First-principles data

Crystal & Symmetry & Case & expt. & Method & Remark & Result \\
\hline
Ba2Cu3Se2O2 & I4/mmm & (100) surface plane, film thickness 6.0 Å & - & vdW-DF2 & - & vacuum work function 4.25 eV \\
paramontroseite VO2 & Pnma & - & - & LAK & - & density of states within about 0.4 eV of the Fermi energy 0.369 states/eV per atom; degree of spin polarisation around EF 99.98 %; maximum site-projected spin moment 1.103 μB \\
Y2OS2 & P21/c & (001) surface plane, film thickness 10.1 Å & - & HSE03 & doubtful: it includes the strain energy of another functional's geometry & specific surface energy 0.79 J/m2 \\
Pt2B & Fddd & neutral native Pt interstitial (Pt_i), supercell of 24 atoms & - & DFT (r2SCAN) & - & density of states within about 0.4 eV of the Fermi energy 0.350 states/eV per atom \\
ScAl5N6 & P31m & neutral Al vacancy (site 1 of 2), 36-atom cell & - & CAM-B3LYP & doubtful & theoretical max. energy gap near EF 4.398 eV \\
TaNb6Pd & I4/mmm & neutral Ta-site vacancy (V_Ta), supercell of 32 atoms & - & BEEF-vdW & - & density of states within about 0.4 eV of the Fermi energy 1.026 states/eV per atom \\
Hg2ZnS3 & C2 & Cu-on-Hg substitution (Cu_Hg), on 1 of 8 sublattice sites & - & MS-B86bl & - & total spin magnetic moment of the cell 0.999 μB; maximum site-projected spin moment 0.380 μB \\
ordered GaSe0.375S0.625 & P1 & neutral Ga-site vacancy (V_Ga) (site 2 of 8), relative to the pure elements, supercell of 32 atoms & - & r2SCAN+D3(BJ) & - & E_form 2.49 eV \\
ordered Hf0.5Ti0.5Se1.5Te0.5 & Pm & - & - & DFT (LDA) & - & density of states within about 0.2 eV of the Fermi energy 0.271 states/eV per atom \\
stibnite Sb2S3 & - & sheet, 2 layers thick & bulk Sb2S3 (antimonite, Pnma): band gap 1.7 eV & DFT (LDA) & - & theoretical band gap 1.02 eV \\
Ti2VSi6 & C222 & - & - & DFT (r2SCAN) & - & formation energy per atom -0.50 eV atom⁻¹ \\
Y2S2Se & Immm & - & - & SevenNet-l3i5 (machine-learned potential) & - & average volume per atom 28.0 Å3/atom \\